{"formula": "a shorted capacitor of wurtzite AlN (0001) between Ru(0001) electrodes", "case": "8 cation planes thick, hcp Ru strained to fit the film, abrupt single-domain model, with 1 N added for each outermost cation at its top interface", "xc": "PBEsol with a finer k-mesh on r2SCAN+rVV10 geometries", "remark": "not checked against measurements", "energy difference between polarization states (up minus down) [J/m2]": -2.95}
{"formula": "short-circuited CoSi2/o-Hf0.5Zr0.5O2/CoSi2 heterostructure (polar Pca2_1 phase, Si-terminated electrodes, all layers (001)-oriented)", "case": "8 cation planes thick, ordered alloy, fluorite-type CoSi2 strained to fit the film, abrupt single-domain model, polarization counted from cubic fluorite, with 1 O added for each outermost cation at its top interface, polarized toward the top interface, planes counted from the interface that the polarization points away from", "xc": "r2SCAN+rVV10", "remark": "not checked against measurements; the electrode is strained by up to 5.1%; an electrode reconstructed", "out-of-plane polar off-centering of cations relative to anions in cation plane 2 [Å]": 0.27, "out-of-plane polar off-centering of cations relative to anions in cation plane 3 [Å]": 0.28, "out-of-plane polar off-centering of cations relative to anions in cation plane 4 [Å]": 0.28, "out-of-plane polar off-centering of cations relative to anions in cation plane 5 [Å]": 0.28, "out-of-plane polar off-centering of cations relative to anions in cation plane 6 [Å]": 0.27, "out-of-plane polar off-centering of cations relative to anions in cation plane 7 [Å]": 0.27}
{"formula": "bare Ge(100) p(2×2) surface with tilted dimers", "case": "N atom (in C2H6N; bonded to 2 C, and to Ge of the surface) of the adsorbed product of the step Hf(NMe2)3* → Hf(NMe2)2* + NMe2* (earlier: Hf(NMe2)4 dissociates at its bond to NMe2), at a coverage of 0.78/nm²", "xc": "r2SCAN ΔSCF on r2SCAN+rVV10 geometries", "remark": "its lab check passed, but had no case like this; the product may have lower forms", "N 1s core ionization energy (relative to the vacuum level of the surface with no adsorbate, calibrated using one experimental peak) [eV]": 402.73}
{"formula": "hydroxylated m-ZrO2(001) with 7.5 bridging OH/nm²", "case": "band of the antisymmetric Zr-O stretch of O bonded to Hf and two Zr (mixed with the skeletal bend at Hf bonded to three Cl and three O; one mode per cell) at the reacting site after the step O-H* + HfCl4 → O-HfCl3* + HCl, supercell cross-section 1.1 nm²", "xc": "r2SCAN+rVV10", "remark": "the product may have lower forms; less sure, as it couples to atoms that were held", "weight of the assigned motion in the band [%]": 37}
{"formula": "adsorbed SiH2SiH2 on the Ni-terminated δ-phase Ni2Si(100) slab (lattice parameters b < a < c) with a preadsorbed Si coverage of 13.4 nm⁻²", "case": "cell cross-section 1.05 nm^2", "xc": "RPBE//rev-vdW-DF2", "remark": "the same calculation in rev-vdW-DF2 missed its lab check on clean surfaces; the surface itself rearranges", "E_f (vs. SiH4(g), H2(g)) [eV]": -0.39, "ΔΔE_ads vs. clean surface (positive = weaker binding) [eV]": 1.29}
{"formula": "a shorted capacitor of tetragonal (P4mm) BaTiO3 (001) on SrO-ended SrRuO3(001) and under Al(001)", "case": "17 cation planes thick, ending in TiO2, cubic perovskite SrRuO3 and fcc Al strained to fit the film, abrupt single-domain model, polarized away from the top interface", "xc": "PBEsol on r2SCAN+rVV10 geometries", "remark": "not checked against measurements; an electrode reconstructed; sensitive to spin; carriers spilled into the film in r2SCAN+rVV10, so barriers and fields reflect a pinned band edge, not the interface", "through-thickness electric field in the film (positive along P, negative against it) [MV/cm]": 1.0}
{"formula": "superlattice of alternating (001) layers of perovskite SrTiO3 and CaTiO3", "case": "3 and 1 cation planes in turn, stress-free, space group Pmc21", "xc": "r2SCAN+rVV10", "remark": "not checked against measurements", "max. O displacement from ideal site [Å]": 0.38}
{"formula": "thermal ALD of CuAl on Al/Cu-terminated η2-CuAl(001) (axes b < c < a) from Cu(acac)2, then AlH3(N(CH3)3)", "case": "doses: 10 Pa for 2 s then 100 Pa for 10 s, with 5 s purges, acac: acetylacetonate", "xc": "a mean-field microkinetic model on r2SCAN+rVV10//rev-vdW-DF2 (worse than guessing on published processes)", "remark": "this model missed its lab check; growth from the precursor alone may be false; the precursor already loosens a ligand as it lands; the model has no sink for the precursor's carbon, so any that stays limits growth; saturation is unsure, as dense layers rebuild the surface; the cycles deposit an excess of the co-reactant's metal, off the film's composition, with solid Al2O3 favoured; the co-reactant alone keeps depositing its own metal", "net per-cycle Al growth at 200 °C [atoms/nm²]": 710, "net per-cycle Cu growth at 200 °C [atoms/nm²]": 2.1, "net per-cycle Al growth at 300 °C [atoms/nm²]": 69000, "net per-cycle Cu growth at 300 °C [atoms/nm²]": 1.2, "net per-cycle Al growth at 400 °C [atoms/nm²]": 2.6e+06, "net per-cycle Cu growth at 400 °C [atoms/nm²]": 3.2}
{"formula": "amorphous Ga-Zn mixed oxide with a molar Ga-to-Zn ratio of 1:1", "case": "O atom (neighbours Ga at 1.90 Å (which has 4 O), Ga at 1.93 Å (3 O), Zn at 2.06 Å (4 O), Zn at 2.20 Å (4 O); 2.77 Å from the defect) at an O vacancy holding one H (charge +1; as H on metal; the missing O was bonded to 2 Ga and 1 Zn; nearest metals Ga at 1.8 Å, Ga at 2.7 Å, Zn at 3.0 Å, Zn at 3.5 Å and Ga at 3.6 Å)", "xc": "LAK ΔSCF on r2SCAN geometries", "remark": "not checked against measurements; a learned potential made the glass; without the cell's charged background, about 0.2 eV higher per unit of positive charge", "O 1s XPS binding energy shift vs. the mean over O atoms in the defect-free film [eV]": 0.90}
{"formula": "SF6 on the bare palladium (111) surface", "case": "molecular adsorbate, areal density 0.95 nm⁻²", "xc": "r2SCAN+rVV10", "remark": "this method missed its lab check", "binding energy to the surface (negative if bound) [eV]": -0.33}
{"formula": "(0001) face of wurtzite-structure ZnO after hydroxylation, carrying 5.6 OH bridges per nm²", "case": "Br atom (in Br3Sn; bonded to Sn, and to Zn of the surface; one of 2 alike) of the adsorbed product of the step O-H* + SnBr4 → O-SnBr3* + HBr, at a coverage of 0.92/nm²", "xc": "PBEsol ΔSCF on r2SCAN+rVV10 geometries", "remark": "its lab check passed, but had no case like this; the slab has an unscreened polarization field; the slab's own field lowers the top's lines by roughly 0.2 eV against the substrate's; the product may have lower forms", "Br 3d5/2 core ionization energy (relative to the vacuum level of the surface with no adsorbate, calibrated using one experimental peak) [eV]": 72.18}
{"formula": "amorphous In-Ga oxide (In:Ga = 3:1)", "case": "In atom (bonded to 5 O and 1 H; to 5 O without the defect; 1.96 Å from the defect) at an O vacancy holding one H (charge +1; as H on metal; the missing O was bonded to 3 In and 1 Ga; nearest metals Ga at 2.0 Å, In at 2.1 Å, In at 2.2 Å, In at 2.4 Å and In at 3.6 Å)", "xc": "DFT (r2SCAN)", "remark": "not checked against measurements; a learned potential made the glass; without the cell's charged background, about 0.2 eV higher per unit of positive charge; with the core hole its sign may differ", "In 1s BE shift (initial state only) vs. mean In BE of the defect-free film [eV]": 0.43, "change in the atom's initial-state In 1s binding energy on introducing the defect [eV]": 0.21}
{"formula": "gaseous InMe2(NEt2)", "case": "name: (diethylamido)dimethylindium", "xc": "G0W0@ωB97X-D3(BJ)//ωB97X-D3(BJ)", "remark": "not checked against measurements", "vertical ionization energy from occupied level 8 (counted from the HOMO, degenerate levels as one) [eV]": 13.9, "vertical ionization energy from occupied level 9 (counted from the HOMO, degenerate levels as one) [eV]": 14.5, "vertical ionization energy from occupied level 10 (counted from the HOMO, degenerate levels as one) [eV]": 15.5, "vertical ionization energy from occupied level 11 (counted from the HOMO, degenerate levels as one) [eV]": 16.1, "vertical ionization energy from occupied level 12 (counted from the HOMO, degenerate levels as one) [eV]": 18.4, "vertical ionization energy from occupied level 13 (counted from the HOMO, degenerate levels as one) [eV]": 20.4}
{"formula": "amorphous In-Ga-Zn-O (In:Ga:Zn = 3:2:1)", "case": "In atom (bonded to 5 O; to 6 O without the defect; 3.88 Å from the defect) at an O vacancy holding two H (charge +2; as one H on metal and a hydroxyl; the missing O was bonded to 1 In, 1 Ga and 1 Zn; nearest metals Zn at 1.9 Å, Ga at 1.9 Å, In at 2.3 Å, Ga at 3.3 Å and In at 3.7 Å)", "xc": "DFT (r2SCAN)", "remark": "not checked against measurements; a learned potential made the glass; without the cell's charged background, about 0.2 eV higher per unit of positive charge; with the core hole its sign may differ", "In 1s BE shift (initial state only) vs. mean In BE of the defect-free film [eV]": 0.42, "change in the atom's initial-state In 1s binding energy on introducing the defect [eV]": 0.39}
{"formula": "(0001) surface of β-Si3N4 bearing 6.0 NH2 and 6.0 NH per square nanometer", "case": "band of the C-C stretch of CH3 bonded to C (mixed with the N-C stretch of CH3 bonded to N; the higher in wavenumber of 2 such; 2 modes per cell) at the reacting site before the step N-Hf(NH2)(NEtMe)2* + NH3 → N-Hf(NH2)2(NEtMe)* + HNEtMe (earlier: Hf(NEtMe)4 binds at N-H and loses NEtMe as HNEtMe, then NH3 replaces the grafted group's NEtMe with NH2, releasing HNEtMe), supercell cross-section 1.5 nm²", "xc": "r2SCAN+rVV10", "remark": "such values missed their lab check in r2SCAN+rVV10", "harmonic vibrational frequency (intensity-weighted average) [cm-1]": 1049}
{"formula": "a free-standing (111) film of 6 cation layers cut from polar orthorhombic (Pca21) Hf0.5Zr0.5O2", "case": "polar axis c, Hf and Zr in alternate planes, with 1 × (OH⁻ added on the positive face and H⁺ added on the negative face), doped with 1 Ti for Hf per 45 Å² cell, dopants in the outermost cation layer at the polarization's positive face", "xc": "r2SCAN+rVV10", "remark": "not checked against measurements; sensitive to the arrangement of H; the k-mesh can miss a band edge", "ionisation energy of the positively polarised face [eV]": 6.70, "ionization energy (IE) at the face with negative polarization charge [eV]": 5.97, "electron affinity (EA) on the face with positive polarisation charge [eV]": 3.28, "electron affinity (negative polarization face) [eV]": 2.55, "theoretical electronic band gap (counting any surface states) [eV]": 3.42}